PET-MAD-S 1.6 (machine-learned potential) gives orthorhombic Al2B2GaN5 in Imm2, orthorhombic an elastic Debye temperature θ_D of 1023 K.